Simulation summary

the reaction Si2H6* → 2 SiH3* on Mo(321) precovered with 3.6 N(CH3)2 per nm², 1.11 nm² cell / harmonic transition-state theory on rev-vdW-DF2 (remark: this method missed its lab check on clean surfaces' barriers; an adsorbed state may be short-lived; the layer rearranges into a higher form than its reference, and a lower one may exist; getting through the layer probably has a higher barrier; only an estimate, as no saddle converged) / log10 of the reverse reaction rate per site in s⁻¹ at unit coverages and 300 °C: -13.9
Ni/Si-terminated NiSi(010) with one Ni atom 0.1 Å below the surface replaced by Ir, crystal axes b, a, c in order of increasing length / RPBE on rescaled rev-vdW-DF2 geometries (remark: the same calculation in rev-vdW-DF2 missed its lab check on pure metals) / substitution energy of Ir for Ni relative to solid Ir and ferromagnetic bulk Ni: -0.14 eV / seg. energy (ref. like site at depth 5.0 Å, negative favors this site): 0.27 eV
normal-density amorphous SiO₂ generated by bond switching, reaction Si-O + HBr → Si-Br + H-O of one molecule with one Si-O bond, one site chosen for a low-lying TS, d(Si–O) = 1.62 Å, ∠Si–O–Si = 122°, 4 O on the attacked Si, 2 Si on the leaving O / r2SCAN+rVV10 (remark: not checked against measurements; the glass is a bond-switching model) / encounter complex energy relative to the infinitely separated molecule and glass: 0.14 eV
w-aluminum nitride, vacancy-sulfur pair (V_Al–S_N), charge +1, spin 3/2, about Cs symmetry, nucleus: Al with 4 N at 1.88 to 1.90 Å, 1.88 Å from the atom with the most spin / HSE06 (remark: the ground state is unsure; the isotropic part lacks core polarization) / isotropic component of the aluminum-27 hyperfine interaction: -9.40 MHz / ²⁷Al anisotropic hyperfine constant b (A∥ = a + 2b): 0.29 MHz
amorphous gallium zinc oxide with an atomic Ga:Zn ratio of 5:1, O atom (bonded to 3 Ga at 1.82 to 2.19 Å), quenched sample no. 6, free of defects / r2SCAN with semicore states (remark: such values missed their lab check; a learned potential made the glass) / ¹⁷O quadrupole coupling constant (C_Q): 3.95 MHz
HCOOH(a) → HCO(a) + OH(a) on Ru(0001) precovered with 5.9 × 10¹⁴ CO/cm², surface cell area 1.02 nm² / harmonic transition-state theory on RPBE//rev-vdW-DF2 (remark: an adsorbed state may be short-lived) / log10 of the reverse reaction rate per site in s⁻¹ at unit coverages and 300 °C: 6.6
the reaction SiH2I2* → SiH2I* + I* on Si-terminated MnP-type RhSi(011) (axes b < a < c) precovered with 4.4 PF3 per nm², 1.58 nm² cell / harmonic transition-state theory on rev-vdW-DF2 (remark: this method missed its lab check on clean surfaces' barriers) / log₁₀ of the forward rate constant kf (s⁻¹) at 200 °C: -0.4 / log₁₀ of the forward rate constant kf (s⁻¹) at 300 °C: 1.7 / log₁₀ of the forward rate constant kf (s⁻¹) at 400 °C: 3.2 / log10 of the reverse reaction rate per site in s⁻¹ at unit coverages and 300 °C: -0.7 / log10 of the reactive uptake coefficient at 300 °C, excluding site blocking by the layer: -12.5
Zn₄SeS₃ (space group P-43m, cubic), manganese interstitial, ordered phase of the alloy / r2SCAN (remark: a lower state may be missing) / number of unpaired electrons in the +2 charge state: 5 / number of unpaired electrons in the +1 charge state: 4 / number of unpaired electrons in the 0 charge state: 3 / number of unpaired electrons in the -1 charge state: 4 / Mn local moment for q = +2 (PAW sphere): 4.20 Bohr magnetons / Mn local moment for q = +1 (PAW sphere): 3.75 Bohr magnetons
osmium monosilicide (OsSi) (space group Pm-3m, cubic), Os randomly substituted for Si, 6.1 per 100 lattice sites, i.e. 12% of the Si sublattice, ferromagnetic initialization / PBEsol (remark: relaxed without spin) / mean absolute local magnetic moment: 0.00 Bohr magnetons / highest absolute value of the atom-resolved magnetic moments mi: 0.71 Bohr magnetons
single Ne atom on free-standing graphene with a divacancy whose 4 edge carbons are substituted by N, translocation transition state / r2SCAN+rVV10 / distance d from the membrane midplane: 0.00 Å / distance to the defect center projected onto the sheet plane: 0.00 Å / partial charge on Ne (Bader): -0.04 e / minimum Ne(guest)–N(sheet) distance: 2.12 Å / pore expansion ⟨Δr∥⟩ (mean in-plane displacement of the nearest atoms, positive away from the guest): 0.11 Å / maximum atomic displacement in the sheet: 0.49 Å
amorphous Si2N2O with 1.7 NH2, 3.4 OH and 3.4 NH per nm², band of the O-H stretch of weakly hydrogen-bonded OH bonded to Si (one mode per cell), 1.2 nm² cell / PBEsol (remark: one small patch, and a learned potential made the glass) / mean bond length ⟨r⟩ of the stretching bonds: 0.985 Å
pristine GaAs(110), Cl atom (bonded to Ga of the surface) of the adsorbed product of the step TiCl4 → TiCl3* + Cl*, adsorbate coverage of 0.74 per nm² / PBEsol ΔSCF on r2SCAN+rVV10 geometries (remark: its lab check passed, but had no case like this; the product may have lower forms) / binding energy Eb of the chlorine 2p3/2 level with respect to the vacuum level of the surface without adsorbates (calibrated to one measured line): 202.88 eV